First-principles data

Task: estimate the DFT (r2SCAN) result for SeTe (Fddd).
Answer: non-SOC r2SCAN band gap 0.59 eV
When Se0.5Te0.5 (alloy, P3121) is measured, the optical gap is 0.75 eV (approximate, nominal composition, optical absorption).

Task: estimate the r²SCAN+U result for CuK2N6O12Sr (Fmmm).
Answer: unsigned quadrupole coupling constant (QCC) of Sr 19.2 MHz, highest zero-field quadrupole resonance frequency of the Sr nuclei 3.19 MHz, principal EFG component V_zz at the Cu site -16.2 ×10²¹ V/m², η_Q(Cu) 0.12, unsigned quadrupole coupling constant (QCC) of Cu 86.1 MHz and highest zero-field quadrupole resonance frequency of the Cu nuclei 43.2 MHz

Q: What does r²SCAN+rVV10 give for Cl10Fr4Pb3 (I4/mmm)?
A: The ⟨q_Bader⟩(Fr) is 0.90 e, the ⟨q_Bader⟩(Pb) is 1.31 e and the ⟨q_Bader⟩(Cl) is -0.75 e.

Q: What does r²SCAN+rVV10 give for CrH2C4PO4 (Cmce)?
A: The effective mass of holes in the a direction is 4.5 m₀ and the m_h* (∥ c) is 6.8 m₀.